{"formula": "monoclinic SrBiBS4", "sg": "C2/m", "case": "electrons", "xc": "r2SCAN with spin–orbit coupling", "Seebeck coefficient S at T = 300 K and doping concentration 1e+18 cm⁻³ [uV/K]": -630, "Seebeck coefficient S at T = 300 K and doping concentration 1e+19 cm⁻³ [uV/K]": -431, "Seebeck coefficient S at T = 300 K and doping concentration 1e+20 cm⁻³ [uV/K]": -235, "Seebeck coefficient S at T = 300 K and doping concentration 1e+21 cm⁻³ [uV/K]": -54}
{"formula": "monoclinic LaWBO6", "sg": "P21", "case": "holes", "xc": "HSE06 with spin–orbit coupling", "Seebeck coefficient S at T = 300 K and doping concentration 1e+18 cm⁻³ [uV/K]": 728, "Seebeck coefficient S at T = 300 K and doping concentration 1e+19 cm⁻³ [uV/K]": 530, "Seebeck coefficient S at T = 300 K and doping concentration 1e+20 cm⁻³ [uV/K]": 335, "Seebeck coefficient S at T = 300 K and doping concentration 1e+21 cm⁻³ [uV/K]": 159}
{"formula": "tetragonal Sr5Bi2O2", "sg": "P4/mmm", "case": "holes", "xc": "HSE06 with spin–orbit coupling", "Seebeck coefficient S at T = 300 K and doping concentration 1e+18 cm⁻³ [uV/K]": 289, "Seebeck coefficient S at T = 300 K and doping concentration 1e+19 cm⁻³ [uV/K]": 125, "Seebeck coefficient S at T = 300 K and doping concentration 1e+20 cm⁻³ [uV/K]": 60}
{"formula": "orthorhombic K2NaInP2", "sg": "Ibam", "case": "electrons", "xc": "HSE06 with spin–orbit coupling", "Seebeck coefficient S at T = 300 K and doping concentration 1e+18 cm⁻³ [uV/K]": -282, "Seebeck coefficient S at T = 300 K and doping concentration 1e+19 cm⁻³ [uV/K]": -112, "Seebeck coefficient S at T = 300 K and doping concentration 1e+20 cm⁻³ [uV/K]": -37}
{"formula": "BaSrMgSb2", "sg": "Cmc21", "case": "holes", "xc": "r2SCAN with spin–orbit coupling", "remark": "The undoped crystal's own electrons and holes change the coefficient by 10 μV/K or more up to 10¹⁸ per cm³ at 900 K, and the second set's often at heavier doping and lower temperature too. Those values hang on the gap, and on giving electrons and holes the same relaxation time. r2SCAN usually makes a gap too narrow. HSE06 gives these bands a gap of 0.87 eV", "Seebeck coefficient S at T = 300 K and doping concentration 1e+18 cm⁻³ [uV/K]": 389, "Seebeck coefficient S at T = 300 K and doping concentration 1e+19 cm⁻³ [uV/K]": 201, "Seebeck coefficient S at T = 300 K and doping concentration 1e+20 cm⁻³ [uV/K]": 86, "Seebeck coefficient S at T = 300 K and doping concentration 1e+21 cm⁻³ [uV/K]": 25}
{"formula": "monoclinic Ca6TeSe5", "sg": "C2/m", "case": "holes", "xc": "HSE06 with spin–orbit coupling", "Seebeck coefficient S at T = 300 K and doping concentration 1e+18 cm⁻³ [uV/K]": 475, "Seebeck coefficient S at T = 300 K and doping concentration 1e+19 cm⁻³ [uV/K]": 281, "Seebeck coefficient S at T = 300 K and doping concentration 1e+20 cm⁻³ [uV/K]": 112, "Seebeck coefficient S at T = 300 K and doping concentration 1e+21 cm⁻³ [uV/K]": 29}
{"formula": "Sc11Nb3O24", "sg": "P1", "case": "holes", "xc": "HSE06 with spin–orbit coupling", "Seebeck coefficient S at T = 300 K and doping concentration 1e+18 cm⁻³ [uV/K]": 659, "Seebeck coefficient S at T = 300 K and doping concentration 1e+19 cm⁻³ [uV/K]": 462, "Seebeck coefficient S at T = 300 K and doping concentration 1e+20 cm⁻³ [uV/K]": 274, "Seebeck coefficient S at T = 300 K and doping concentration 1e+21 cm⁻³ [uV/K]": 122}
{"formula": "tetragonal ZrGeO4", "sg": "I41/amd", "case": "electrons", "xc": "HSE06 with spin–orbit coupling", "Seebeck coefficient S at T = 300 K and doping concentration 1e+18 cm⁻³ [uV/K]": -447, "Seebeck coefficient S at T = 300 K and doping concentration 1e+19 cm⁻³ [uV/K]": -254, "Seebeck coefficient S at T = 300 K and doping concentration 1e+20 cm⁻³ [uV/K]": -98, "Seebeck coefficient S at T = 300 K and doping concentration 1e+21 cm⁻³ [uV/K]": -60}
{"formula": "rhombohedral AgSn2TeS3", "sg": "R-3m", "case": "holes", "xc": "HSE06 with spin–orbit coupling", "Seebeck coefficient S at T = 300 K and doping concentration 1e+18 cm⁻³ [uV/K]": 603, "Seebeck coefficient S at T = 300 K and doping concentration 1e+19 cm⁻³ [uV/K]": 405, "Seebeck coefficient S at T = 300 K and doping concentration 1e+20 cm⁻³ [uV/K]": 209, "Seebeck coefficient S at T = 300 K and doping concentration 1e+21 cm⁻³ [uV/K]": 53}
{"formula": "monoclinic Mg3Se2S", "sg": "Cc", "case": "holes", "xc": "r2SCAN with spin–orbit coupling", "Seebeck coefficient S at T = 300 K and doping concentration 1e+18 cm⁻³ [uV/K]": 627, "Seebeck coefficient S at T = 300 K and doping concentration 1e+19 cm⁻³ [uV/K]": 431, "Seebeck coefficient S at T = 300 K and doping concentration 1e+20 cm⁻³ [uV/K]": 247, "Seebeck coefficient S at T = 300 K and doping concentration 1e+21 cm⁻³ [uV/K]": 99}
{"formula": "monoclinic Rb2SrP2O7", "sg": "C2/c", "case": "electrons", "xc": "r2SCAN with spin–orbit coupling", "Seebeck coefficient S at T = 300 K and doping concentration 1e+18 cm⁻³ [uV/K]": -400, "Seebeck coefficient S at T = 300 K and doping concentration 1e+19 cm⁻³ [uV/K]": -210, "Seebeck coefficient S at T = 300 K and doping concentration 1e+20 cm⁻³ [uV/K]": -69}
{"formula": "orthorhombic Tl2P2S6", "sg": "Immm", "case": "electrons", "xc": "r2SCAN with spin–orbit coupling", "Seebeck coefficient S at T = 300 K and doping concentration 1e+18 cm⁻³ [uV/K]": -609, "Seebeck coefficient S at T = 300 K and doping concentration 1e+19 cm⁻³ [uV/K]": -412, "Seebeck coefficient S at T = 300 K and doping concentration 1e+20 cm⁻³ [uV/K]": -221, "Seebeck coefficient S at T = 300 K and doping concentration 1e+21 cm⁻³ [uV/K]": -58}
{"formula": "tetragonal Hf3SiO8", "sg": "I-42m", "case": "holes", "xc": "r2SCAN with spin–orbit coupling", "Seebeck coefficient S at T = 300 K and doping concentration 1e+18 cm⁻³ [uV/K]": 716, "Seebeck coefficient S at T = 300 K and doping concentration 1e+19 cm⁻³ [uV/K]": 518, "Seebeck coefficient S at T = 300 K and doping concentration 1e+20 cm⁻³ [uV/K]": 325, "Seebeck coefficient S at T = 300 K and doping concentration 1e+21 cm⁻³ [uV/K]": 165}
{"formula": "orthorhombic BaGe6N8", "sg": "Imm2", "case": "holes", "xc": "r2SCAN with spin–orbit coupling", "Seebeck coefficient S at T = 300 K and doping concentration 1e+18 cm⁻³ [uV/K]": 677, "Seebeck coefficient S at T = 300 K and doping concentration 1e+19 cm⁻³ [uV/K]": 479, "Seebeck coefficient S at T = 300 K and doping concentration 1e+20 cm⁻³ [uV/K]": 286, "Seebeck coefficient S at T = 300 K and doping concentration 1e+21 cm⁻³ [uV/K]": 120}
{"formula": "monoclinic Sn2OF5", "sg": "C2/m", "case": "holes", "xc": "HSE06 with spin–orbit coupling", "Seebeck coefficient S at T = 300 K and doping concentration 1e+18 cm⁻³ [uV/K]": 709, "Seebeck coefficient S at T = 300 K and doping concentration 1e+19 cm⁻³ [uV/K]": 511, "Seebeck coefficient S at T = 300 K and doping concentration 1e+20 cm⁻³ [uV/K]": 314, "Seebeck coefficient S at T = 300 K and doping concentration 1e+21 cm⁻³ [uV/K]": 125}
{"formula": "Ni2In-type SrF2", "sg": "P63/mmc", "case": "electrons", "xc": "r2SCAN with spin–orbit coupling", "Seebeck coefficient S at T = 300 K and doping concentration 1e+18 cm⁻³ [uV/K]": -413, "Seebeck coefficient S at T = 300 K and doping concentration 1e+19 cm⁻³ [uV/K]": -221, "Seebeck coefficient S at T = 300 K and doping concentration 1e+20 cm⁻³ [uV/K]": -73}
{"formula": "trigonal K3NaCr2O8", "sg": "P-3m1", "case": "holes", "xc": "HSE06 with spin–orbit coupling", "Seebeck coefficient S at T = 300 K and doping concentration 1e+18 cm⁻³ [uV/K]": 794, "Seebeck coefficient S at T = 300 K and doping concentration 1e+19 cm⁻³ [uV/K]": 595, "Seebeck coefficient S at T = 300 K and doping concentration 1e+20 cm⁻³ [uV/K]": 398, "Seebeck coefficient S at T = 300 K and doping concentration 1e+21 cm⁻³ [uV/K]": 204}
{"formula": "stannite Cu2CdSnS4", "sg": "I-42m", "case": "holes", "xc": "HSE06 with spin–orbit coupling", "Seebeck coefficient S at T = 300 K and doping concentration 1e+18 cm⁻³ [uV/K]": 526, "Seebeck coefficient S at T = 300 K and doping concentration 1e+19 cm⁻³ [uV/K]": 338, "Seebeck coefficient S at T = 300 K and doping concentration 1e+20 cm⁻³ [uV/K]": 185, "Seebeck coefficient S at T = 300 K and doping concentration 1e+21 cm⁻³ [uV/K]": 62}
{"formula": "triclinic ZrC5H5Br3", "sg": "P-1", "case": "electrons", "xc": "HSE06 with spin–orbit coupling", "remark": "The electrons are so heavy that they may hop rather than move in bands, which the calculation assumes", "Seebeck coefficient S at T = 300 K and doping concentration 1e+18 cm⁻³ [uV/K]": -766, "Seebeck coefficient S at T = 300 K and doping concentration 1e+19 cm⁻³ [uV/K]": -568, "Seebeck coefficient S at T = 300 K and doping concentration 1e+20 cm⁻³ [uV/K]": -369, "Seebeck coefficient S at T = 300 K and doping concentration 1e+21 cm⁻³ [uV/K]": -166}
{"formula": "rhombohedral TlTbS2", "sg": "R-3m", "case": "holes", "xc": "HSE06", "Seebeck coefficient S at T = 300 K and doping concentration 1e+18 cm⁻³ [uV/K]": 363, "Seebeck coefficient S at T = 300 K and doping concentration 1e+19 cm⁻³ [uV/K]": 177, "Seebeck coefficient S at T = 300 K and doping concentration 1e+20 cm⁻³ [uV/K]": 53}
{"formula": "orthorhombic RbSr4(BO3)3", "sg": "Ama2", "case": "electrons", "xc": "HSE06 with spin–orbit coupling", "Seebeck coefficient S at T = 300 K and doping concentration 1e+18 cm⁻³ [uV/K]": -395, "Seebeck coefficient S at T = 300 K and doping concentration 1e+19 cm⁻³ [uV/K]": -206, "Seebeck coefficient S at T = 300 K and doping concentration 1e+20 cm⁻³ [uV/K]": -65}
{"formula": "orthorhombic CaAu2SnSe4", "sg": "I222", "case": "electrons", "xc": "r2SCAN with spin–orbit coupling", "Seebeck coefficient S at T = 300 K and doping concentration 1e+18 cm⁻³ [uV/K]": -424, "Seebeck coefficient S at T = 300 K and doping concentration 1e+19 cm⁻³ [uV/K]": -232, "Seebeck coefficient S at T = 300 K and doping concentration 1e+20 cm⁻³ [uV/K]": -90, "Seebeck coefficient S at T = 300 K and doping concentration 1e+21 cm⁻³ [uV/K]": -53}
{"formula": "monoclinic K2CdP2O7", "sg": "C2/c", "case": "holes", "xc": "HSE06 with spin–orbit coupling", "Seebeck coefficient S at T = 300 K and doping concentration 1e+18 cm⁻³ [uV/K]": 619, "Seebeck coefficient S at T = 300 K and doping concentration 1e+19 cm⁻³ [uV/K]": 422, "Seebeck coefficient S at T = 300 K and doping concentration 1e+20 cm⁻³ [uV/K]": 234, "Seebeck coefficient S at T = 300 K and doping concentration 1e+21 cm⁻³ [uV/K]": 103}
{"formula": "trigonal Sr10(PO4)6S", "sg": "P-3", "case": "holes", "xc": "r2SCAN with spin–orbit coupling", "remark": "The holes are so heavy that they may hop rather than move in bands, which the calculation assumes", "Seebeck coefficient S at T = 300 K and doping concentration 1e+18 cm⁻³ [uV/K]": 730, "Seebeck coefficient S at T = 300 K and doping concentration 1e+19 cm⁻³ [uV/K]": 531, "Seebeck coefficient S at T = 300 K and doping concentration 1e+20 cm⁻³ [uV/K]": 333, "Seebeck coefficient S at T = 300 K and doping concentration 1e+21 cm⁻³ [uV/K]": 130}
{"formula": "monoclinic NiPt2Se6", "sg": "C2/m", "case": "electrons", "xc": "r2SCAN with spin–orbit coupling", "remark": "The undoped crystal's own electrons and holes change the coefficient by 10 μV/K or more up to 10²⁰ per cm³ at 300 K, up to 10²¹ at 600 K and up to 10²¹ at 900 K, and the second set's often at heavier doping and lower temperature too. Those values hang on the overlap, and on giving electrons and holes the same relaxation time. r2SCAN can close a real gap. HSE06 gives these bands a gap of 0.11 eV", "Seebeck coefficient S at T = 300 K and doping concentration 1e+18 cm⁻³ [uV/K]": -63, "Seebeck coefficient S at T = 300 K and doping concentration 1e+19 cm⁻³ [uV/K]": -66, "Seebeck coefficient S at T = 300 K and doping concentration 1e+20 cm⁻³ [uV/K]": -84, "Seebeck coefficient S at T = 300 K and doping concentration 1e+21 cm⁻³ [uV/K]": -62}
{"formula": "CdZnSe2", "sg": "Pmn21", "case": "holes", "xc": "r2SCAN with spin–orbit coupling", "Seebeck coefficient S at T = 300 K and doping concentration 1e+18 cm⁻³ [uV/K]": 447, "Seebeck coefficient S at T = 300 K and doping concentration 1e+19 cm⁻³ [uV/K]": 257, "Seebeck coefficient S at T = 300 K and doping concentration 1e+20 cm⁻³ [uV/K]": 114, "Seebeck coefficient S at T = 300 K and doping concentration 1e+21 cm⁻³ [uV/K]": 43}
{"formula": "LuGaO3", "sg": "P63/mmc", "case": "electrons", "xc": "HSE06 with spin–orbit coupling", "Seebeck coefficient S at T = 300 K and doping concentration 1e+18 cm⁻³ [uV/K]": -355, "Seebeck coefficient S at T = 300 K and doping concentration 1e+19 cm⁻³ [uV/K]": -169, "Seebeck coefficient S at T = 300 K and doping concentration 1e+20 cm⁻³ [uV/K]": -50}
{"formula": "tetragonal Ba2AgSbO6", "sg": "I4/m", "case": "holes", "xc": "r2SCAN with spin–orbit coupling", "remark": "The undoped crystal's own electrons and holes change the coefficient by 10 μV/K or more up to 10¹⁸ per cm³ at 600 K and up to 10²⁰ at 900 K, and the second set's often at heavier doping and lower temperature too. Those values, of which some even have their sign reversed, hang on the gap, and on giving electrons and holes the same relaxation time. r2SCAN usually makes a gap too narrow. HSE06 gives these bands a gap of 1.86 eV", "Seebeck coefficient S at T = 300 K and doping concentration 1e+18 cm⁻³ [uV/K]": 759, "Seebeck coefficient S at T = 300 K and doping concentration 1e+19 cm⁻³ [uV/K]": 561, "Seebeck coefficient S at T = 300 K and doping concentration 1e+20 cm⁻³ [uV/K]": 366, "Seebeck coefficient S at T = 300 K and doping concentration 1e+21 cm⁻³ [uV/K]": 189}
{"formula": "monoclinic CuMgInTe3", "sg": "Cm", "case": "electrons", "xc": "r2SCAN with spin–orbit coupling", "remark": "The undoped crystal's own electrons and holes change the coefficient by 10 μV/K or more up to 10¹⁸ per cm³ at 900 K, and the second set's often at heavier doping and lower temperature too. Those values hang on the gap, and on giving electrons and holes the same relaxation time. r2SCAN usually makes a gap too narrow. HSE06 gives these bands a gap of 1.24 eV", "Seebeck coefficient S at T = 300 K and doping concentration 1e+18 cm⁻³ [uV/K]": -252, "Seebeck coefficient S at T = 300 K and doping concentration 1e+19 cm⁻³ [uV/K]": -134, "Seebeck coefficient S at T = 300 K and doping concentration 1e+20 cm⁻³ [uV/K]": -71}
{"formula": "tetragonal Sr2Cu2ZnO2S2", "sg": "I4/mmm", "case": "holes", "xc": "r2SCAN with spin–orbit coupling", "Seebeck coefficient S at T = 300 K and doping concentration 1e+18 cm⁻³ [uV/K]": 522, "Seebeck coefficient S at T = 300 K and doping concentration 1e+19 cm⁻³ [uV/K]": 324, "Seebeck coefficient S at T = 300 K and doping concentration 1e+20 cm⁻³ [uV/K]": 129, "Seebeck coefficient S at T = 300 K and doping concentration 1e+21 cm⁻³ [uV/K]": 49}
{"formula": "hexagonal Y2O2S", "case": "holes", "xc": "HSE06 with spin–orbit coupling", "Seebeck coefficient S at T = 300 K and doping concentration 1e+18 cm⁻³ [uV/K]": 583, "Seebeck coefficient S at T = 300 K and doping concentration 1e+19 cm⁻³ [uV/K]": 387, "Seebeck coefficient S at T = 300 K and doping concentration 1e+20 cm⁻³ [uV/K]": 206, "Seebeck coefficient S at T = 300 K and doping concentration 1e+21 cm⁻³ [uV/K]": 67}
{"formula": "gamma-SeO2", "sg": "Pmc21", "case": "electrons", "xc": "HSE06 with spin–orbit coupling", "Seebeck coefficient S at T = 300 K and doping concentration 1e+18 cm⁻³ [uV/K]": -574, "Seebeck coefficient S at T = 300 K and doping concentration 1e+19 cm⁻³ [uV/K]": -376, "Seebeck coefficient S at T = 300 K and doping concentration 1e+20 cm⁻³ [uV/K]": -181, "Seebeck coefficient S at T = 300 K and doping concentration 1e+21 cm⁻³ [uV/K]": -46}